Simulation summary

Nb2Se3Te (P3m1) by r2SCAN+rVV10 → near-Fermi-level density of states (DOS, window half-width ≈ 0.2 eV) 0.924 states/eV per atom